* Co2Ni3Si10 [I4/mmm], Al substituting for Si (site 3 of 3), 10% Al: WC density of states N(E) averaged over approximately EF ± 0.4 eV 0.208 states/eV per atom
* (11-20) SrIrCuZn surface [#160], 6.4 Å thick film: HSE06 density of states N(E) averaged over approximately EF ± 0.2 eV 0.388 states/eV per atom
* Ga5As3Se3 [#25]: HISS orientationally averaged effective hole mass (harmonic average) 0.644 m₀, Voigt–Reuss–Hill shear modulus 33.61 GPa, VRH Young's modulus 83.66 GPa, Voigt-Reuss-Hill Poisson ratio ν_VRH 0.244, longitudinal wave velocity of the polycrystalline aggregate 4.389 km/s, speed of sound (shear waves, polycrystal) 2.552 km/s
* (10-10) Cs2ThI6 surface [#164], 21.7 Å thick film: HISS+SOC calculated electronic band gap 4.2 eV